Calculated properties

Crystal & Case & Method & Remark & ⁶⁷Zn C_Q [MHz] \\
\hline
amorphous InGaZnO$_{4}$ & Zn atom (bonded to 3 O; to 4 O without the defect; 2.53 Å from the defect) at an O vacancy (charge 0; the missing O was bonded to 1 In, 1 Ga and 2 Zn; nearest metals Ga at 1.8 Å, In at 2.3 Å, Zn at 2.5 Å, Zn at 2.5 Å and Zn at 3.2 Å) & HSE06 on r2SCAN geometries & such values missed their lab check; a learned potential made the glass & 50.0 \\